r2SCAN meta-GGA gives Sr2Cu2Al in R-3m ((0001) in-plane biaxial strain of -2.4%) a density of states within about 0.2 eV of the Fermi level of 0.633 states/eV per atom and a mean in-plane stress, positive in tension of -2.983 GPa.
r2SCAN meta-GGA gives MgTaO3 in Cmcm a density of states within about 0.2 eV of the Fermi level of 0.136 states/eV per atom.
r2SCAN meta-GGA gives TaMoIr2Co4 in Cmmm (ε_[001] = +0.75%, uniaxial) a density of states within about 0.2 eV of the Fermi level of 0.450 states/eV per atom, a spin polarisation near the Fermi level of -36.26 % and a largest spin moment on one atom of 0.840 μB.
HISS predicts that Ti2Nb3Ru5 in P4/mmm (+1.5% [001]/[110] shear strain) has a density of states within about 0.2 eV of the Fermi level of 0.453 states/eV per atom, an energy relative to the unstrained cell of 1.149 meV/atom and a shear stress of 1.673 GPa.
DFT (PBEsol) gives Hf2Ge in I4/mcm (biaxially strained by +1.6% in the (110) plane, cell otherwise fixed) (remark: doubtful) a density of states within about 0.2 eV of the Fermi level of 0.418 states/eV per atom.
DFT-LDA gives RhCo3 in P-6m2 (ε_[0001] = +0.5%, uniaxial) a density of states within about 0.2 eV of the Fermi level of 1.303 states/eV per atom, a mean Fermi velocity of 2.603 10⁵ m/s, a spin polarisation near the Fermi level of -5.11 % and a largest spin moment on one atom of 1.644 μB.
r2SCAN meta-GGA gives RuMo5Cu2 in P-6m2 (at the lattice parameters of RuCo5Cu2) a density of states within about 0.2 eV of the Fermi level of 0.923 states/eV per atom.
r2SCAN meta-GGA gives Co3Ni4 in I4/mmm (ε_[001] = +0.8%, uniaxial) a density of states within about 0.2 eV of the Fermi level of 0.902 states/eV per atom, a spin polarisation near the Fermi level of -71.96 % and a largest spin moment on one atom of 1.917 μB.
DFT (PBEsol) predicts that Pd3Ni5 in P4/mmm has a density of states within about 0.2 eV of the Fermi level of 1.616 states/eV per atom, a spin polarisation near the Fermi level of -75.21 %, a largest spin moment on one atom of 0.749 μB, a magnetocrystalline anisotropy (positive for an easy axis) of 0.009 meV/atom, a magnetocrystalline anisotropy per volume (positive for an easy axis) of 0.117 MJ/m³ and an orbital moment of the most magnetic element of 0.065 μB.
LDA (VWN) predicts that LuCoGa5 in P4/mmm has a density of states within about 0.2 eV of the Fermi level of 0.278 states/eV per atom.
HSE06 hybrid DFT predicts that Ti2ZrSe5Te in P3m1 (biaxially strained by +3% in the (0001) plane, cell otherwise fixed) (remark: doubtful: the average over energy may be far from the value at the Fermi level itself, and can even change the other way) has a density of states within about 0.2 eV of the Fermi level of 0.143 states/eV per atom.
DFT (PBEsol) predicts that Ni3Au4 in I4/mmm (ε_[100] = -1.2%, uniaxial) has a density of states within about 0.2 eV of the Fermi level of 0.964 states/eV per atom, a spin polarisation near the Fermi level of -40.44 %, a largest spin moment on one atom of 0.500 μB, an energy relative to the unstrained cell of 0.249 meV/atom and a uniaxial stress, positive in tension of -0.509 GPa.
BEEF-vdW predicts that Sc3Cd2In in P4/mmm has a density of states within about 0.2 eV of the Fermi level of 1.058 states/eV per atom, a shear modulus (Hill average) of 27.95 GPa, a Young's modulus (Hill average) of 73.19 GPa, an elastic constant C11 of 77.27 GPa, an elastic constant C12 of 56.55 GPa and an elastic constant C13 of 58.61 GPa.
BEEF-vdW gives TaPdTe4 in Cm a density of states within about 0.2 eV of the Fermi level of 0.565 states/eV per atom.
rev-vdW-DF2 gives Co2S in Cmcm (+3% [001]/[100] shear strain) a density of states within about 0.2 eV of the Fermi level of 1.042 states/eV per atom, an energy relative to the unstrained cell of 4.644 meV/atom and a shear stress of 3.563 GPa.
r2SCAN meta-GGA predicts that In2GaP3 in Immm has a density of states within about 0.2 eV of the Fermi level of 0.516 states/eV per atom.
r2SCAN meta-GGA predicts that ZrNi2Si2 in I4/mmm ((100) in-plane biaxial strain of +1%) has a density of states within about 0.2 eV of the Fermi level of 0.566 states/eV per atom, an energy relative to the unstrained cell of 2.699 meV/atom and a mean in-plane stress, positive in tension of 3.078 GPa.
vdW-DF-cx predicts that Sc4PtCo2Ga in R-3m has a density of states within about 0.2 eV of the Fermi level of 0.564 states/eV per atom, a spin polarisation near the Fermi level of 3.95 % and a largest spin moment on one atom of 0.748 μB.
DFT (PBEsol) gives Ti3Zr3VBi2 in P-62m (on the lattice of Hf3Zr3VBi2) a density of states within about 0.2 eV of the Fermi level of 1.020 states/eV per atom.
r2SCAN meta-GGA gives CaPd3Ge in Imma a density of states within about 0.2 eV of the Fermi level of 0.404 states/eV per atom, a shear modulus (Hill average) of 24.76 GPa, a Young's modulus (Hill average) of 65.73 GPa, a Poisson's ratio (Hill average) of 0.327, a longitudinal speed of sound in a polycrystal of 3.526 km/s and a transverse speed of sound in a polycrystal of 1.787 km/s.
HSE06 hybrid DFT gives Ga3As2Sb in P-3m1 a density of states within about 0.2 eV of the Fermi level of 0.314 states/eV per atom.
DFT (PBEsol) gives Sc5Sb in Cmmm a density of states within about 0.2 eV of the Fermi level of 1.534 states/eV per atom.
DFT (PBEsol) gives Sc3ZnS in Cmcm a density of states within about 0.2 eV of the Fermi level of 0.568 states/eV per atom.
r2SCAN meta-GGA predicts that MgZr3Ir2NiZn2 in Amm2 has a density of states within about 0.2 eV of the Fermi level of 0.666 states/eV per atom.